First-principles data

[HSE] Ca₄Au₃Bi in R-3m: electronic density of states near the Fermi level (within about 0.4 eV) = 0.379 states/eV per atom, polycrystalline shear modulus in the Voigt-Reuss-Hill approximation = 18.45 GPa, Young's modulus (Voigt–Reuss–Hill average) = 47.78 GPa, elastic stiffness constant C11 = 76.62 GPa, elastic stiffness constant C12 = 35.48 GPa, elastic stiffness constant C13 = 27.24 GPa